Computed values

α-quartz silicon(IV) oxide, complex of a C dopant on a Si site and Li at an interstitial site (C_Si–Li_i), charge 0, spin 1/2, about C1 symmetry, nucleus: O with 1 C at 1.35 Å and 1 Si at 1.64 Å, 1.35 Å from the atom with the most spin
functional: HSE06
p contribution to the site's PAW-sphere spin magnetisation: 0.067 electrons

beta-gallium sesquioxide in C2/m, monoclinic, complex of a C dopant on an O site and a vacant O site (CO–VO), charge -1, spin 1/2, on the O site with 3 Ga at a mean 1.91 Å and the O site with 4 Ga at a mean 2.01 Å, about Cs symmetry, nucleus: O with 3 Ga at 1.83 to 1.95 Å, 4.31 Å from the atom with the most spin
functional: HSE06
remark: this charge is never the stable one
p contribution to the site's PAW-sphere spin magnetisation: 0.003 electrons

monoclinic ZrO2 in P21/c, F on O's site next to Si on Zr's site, charge 0, spin 1/2, on the O site with 4 Zr at a mean 2.21 Å, about C1 symmetry, nucleus: O with 1 Si at 1.67 Å and 2 Zr at 2.13 to 2.20 Å, 1.67 Å from the atom with the most spin
functional: HSE06
remark: this charge is never the stable one
p contribution to the site's PAW-sphere spin magnetisation: 0.045 electrons

monoclinic HfO2 in P21/c, Ti on Hf's site next to Y on Hf's site, charge 0, spin 1/2, about C1 symmetry, nucleus: O with 3 Hf at 2.16 to 2.19 Å and 1 O at 2.26 Å, with the most spin
functional: HSE06
remark: a lower, rearranged state exists
p contribution to the site's PAW-sphere spin magnetisation: 0.558 electrons

cubic yttrium sesquioxide, complex of a Ge dopant on an Y site and an O interstitial (Ge_Y–O_i), charge +2, spin 1/2, on the Y site with 6 O at a mean 2.28 Å, about C1 symmetry, nucleus: O with 3 Y at 2.26 to 2.35 Å and 1 O at 2.58 Å, with the most spin
functional: HSE06
p contribution to the site's PAW-sphere spin magnetisation: 0.665 electrons

wurtzite gallium mononitride, complex of a Mn dopant on a Ga site and a Sc dopant on a Ga site (MnGa–ScGa), charge +2, spin 1, about Cs symmetry, nucleus: N with 1 Mn at 1.80 Å and 3 Ga at 2.04 Å, 1.8 Å from the atom with the most spin, mean of 2 alike
functional: HSE06
p contribution to the site's PAW-sphere spin magnetisation: -0.064 electrons

rutile (titanium(IV) oxide), complex of a Mg dopant on a Ti site and a vacant O site (MgTi–VO), charge +1, spin 1/2, about C1 symmetry, nucleus: O with 2 Ti at 1.99 to 2.24 Å and 1 Mg at 2.00 Å, with the most spin
functional: HSE06
remark: this charge is never the stable one
p contribution to the site's PAW-sphere spin magnetisation: 0.697 electrons

4H-carborundum, complex of an Al dopant on a Si site and an O dopant on a C site (AlSi–OC), 4H polytype, charge 0, spin 1/2, on the hexagonal site of C and the quasi-cubic site of Si, about C1 symmetry, nucleus: O with 2 Si at 1.77 to 1.78 Å and 1 Al at 1.94 Å, part of the defect, 2.58 Å from the atom with the most spin
functional: HSE06
p contribution to the site's PAW-sphere spin magnetisation: 0.042 electrons

wurtzite zinc monoxide, complex of a Li dopant on a Zn site and a vacant O site (LiZn–VO), charge 0, spin 1/2, about Cs symmetry, nucleus: O with 4 Zn at 1.93 to 1.99 Å, 4.56 Å from the atom with the most spin
functional: HSE06
remark: this charge is never the stable one
p contribution to the site's PAW-sphere spin magnetisation: 0.013 electrons

alpha-Al2O3 in R-3c, Ca on Al's site next to Mg on Al's site, charge -1, spin 1/2, about C1 symmetry, nucleus: O with 3 Al at 1.85 to 1.97 Å and 1 Mg at 2.21 Å, 2.16 Å from the atom with the most spin
functional: HSE06
p contribution to the site's PAW-sphere spin magnetisation: 0.370 electrons

tetragonal HfSiO4 (hafnium(IV) silicate) in I41/amd, tetragonal, complex of an Al dopant on a Si site and a P dopant on a Si site (AlSi–PSi), charge -1, spin 1/2, about C1 symmetry, nucleus: O with 1 P at 1.68 Å and 2 Hf at 2.12 to 2.20 Å, 1.68 Å from the atom with the most spin
functional: HSE06
remark: this charge is never the stable one
p contribution to the site's PAW-sphere spin magnetisation: 0.124 electrons

2H-aluminium nitride, Ir dopant on an Al site (IrAl), charge -1, spin 3/2, about C3v symmetry, nucleus: N with 3 Al at 1.84 Å and 1 Ir at 2.10 Å, 2.1 Å from the atom with the most spin
functional: HSE06
p contribution to the site's PAW-sphere spin magnetisation: 0.067 electrons

sinoite (disilicon dinitride oxide), complex of an Al dopant on a Si site and a B dopant on a Si site (AlSi–BSi), charge +1, spin 3/2, about C1 symmetry, nucleus: O with 2 Si at 1.60 to 1.64 Å, 4.62 Å from the atom with the most spin
functional: HSE06
p contribution to the site's PAW-sphere spin magnetisation: 0.025 electrons

MgO in Fm-3m, Os on Mg's site, charge -1, spin 1/2, about D4h symmetry, nucleus: O with 5 Mg at 1.90 to 2.07 Å and 1 Os at 2.43 Å, 2.43 Å from the atom with the most spin, mean of 2 alike
functional: HSE06
p contribution to the site's PAW-sphere spin magnetisation: 0.080 electrons

HfZrO4 in Pc, Al on Zr's site next to a vacancy of O, polar orthorhombic phase, Hf and Zr in alternate (001) planes, charge 0, spin 1/2, on the O site with 2 Hf and 2 Zr at a mean 2.19 Å, about C1 symmetry, nucleus: O with 2 Hf at 2.06 to 2.07 Å and 1 Zr at 2.17 Å, 5.12 Å from the atom with the most spin
functional: HSE06
p contribution to the site's PAW-sphere spin magnetisation: 0.008 electrons

bixbyite diindium trioxide, complex of an Al dopant on an In site and a Mg dopant on an In site (AlIn–MgIn), charge 0, spin 1/2, on the In site with 6 O at a mean 2.18 Å and the In site with 6 O at a mean 2.19 Å, about C1 symmetry, nucleus: O with 1 Al at 1.97 Å and 2 In at 2.26 to 2.35 Å, with the most spin
functional: HSE06
remark: a lower, rearranged state exists
p contribution to the site's PAW-sphere spin magnetisation: 0.633 electrons